First-principles data

ruthenium(IV) oxide (P4$_{2}$/mnm, no. 136), P in an interstitial position, P_PH$_{3}$ = P_H$_{2}$ = 1 bar, solid solution only, compounds not considered by PBEsol on rescaled r2SCAN geometries (remark: not checked against measurements; run without spin, though r2SCAN would give the crystal moments; beyond the dilute limit, so only a formal value) → log10 of the phosphorus solubility (atoms per host atom) at 400 °C -1.9, log10 of the phosphorus solubility (atoms per host atom) at 800 °C -1.1
purple plague (Fm-3m, no. 225), P in an interstitial position, kick-out configuration with P on the Au site, in equilibrium with 1 bar P2, provided no compound precipitates by DFT (r2SCAN) (remark: not checked against measurements; the lowest interstitial has a host atom off its site, which may take a high barrier to reach; in the undisturbed crystal it would dissolve less, bind to vacancies more strongly and perhaps move faster) → log10 of the phosphorus solubility (atoms per host atom) at 100 °C -14.6, log10 of the phosphorus solubility (atoms per host atom) at 400 °C -9.8, log10 of the phosphorus solubility (atoms per host atom) at 800 °C -7.5